Computed values

At the HSE06 level, Mg_{Hf}-Ta_{Hf} in hafnia (Pca21) (remark: the host may rearrange around Mg_Hf(0)) shows a pairing energy (energy cost of separating the pair) for neutral defects of 3.85 eV.